DFT results

We ran GW (G0W0 from r²SCAN) on ZrSiC2 [P3m1, No. 156] (+1.2% biaxial strain in the (0001) plane) and found that its calculated energy band gap is 1.41 eV.

We ran SevenNet-0 (machine-learned potential) on Si4CGe3 [Amm2, No. 38] (at 12 GPa) (remark: doubtful: it relaxed to a cell whose proportions differ from the given one's by over 8%) and found that its V/N is 16.5 Å^3/atom.

We ran r2SCAN on Y3RhAl3Ge2 [P-62m] and found that its V/N is 19.7 Å^3/atom.

We ran r²SCAN+D3(BJ)-ATM on Y3Sc2Ga2N7 [R-3m, No. 166] and found that its calculated minimum direct energy gap is 1.402 eV.

When Mg2Ag2Ga2Se3S3 [P1, No. 1] is calculated with PET-OMat-S (machine-learned potential), the V/N is 24.3 Å^3/atom.

When CdB2PbO6 [R-3, No. 148] (+1.2% biaxial strain in the (10-10) plane) is calculated with HSE06, the calculated energy band gap is 2.69 eV.

We ran r2SCAN on ZnTe (zinc telluride) (+0.5% uniaxial strain along [111]) and found that its strain energy per atom is 0.186 meV/atom and its uniaxial stress (+ tensile, − compressive) is 0.414 GPa.

When MgBeSe2 [P-4m2] is calculated with PBEsol, the V/N is 21.2 Å^3/atom.